Simulation summary

r²SCAN+rVV10 gives the band of the C-O stretch of CO bonded to Mo (the lower in wavenumber of 2 such; 4 modes per cell) at the reacting site after the step Mo(CO)6 → Mo(CO)5* + CO* on uncovered (111) face of aluminum (slab model with a cell area of 1.1 nm²) (remark: the product may have lower forms) a mean length of the bonds involved in the stretch of 1.150 Å and a longitudinal interatomic force constant (Cartesian IFC) of the bond of 98.6 eV/Å².
rev-vdW-DF2 predicts that the band of the symmetric C-H stretch of CH3 bonded to N (3 modes per cell) at the reacting site after the step N-H* + Hf(NEtMe)4 → N-Hf(NEtMe)3* + HNEtMe on dimerized Si(100)-(2×1) slab with one Si–NH2 and one Si–H bond per dimer (all Si–NH2 on the same side of the row) (slab model with a cell area of 1.2 nm²) (remark: the product may have lower forms) has a mean length of the bonds involved in the stretch of 1.111 Å.